First-principles data

Sn3SiO8 (space group Cmmm) was studied in HISS+SOC, where its theoretical band gap equals 4.80 eV.

Within r2SCAN, PdAg2 (space group P-3m1) is found to have a theoretical band gap of 0.00 eV.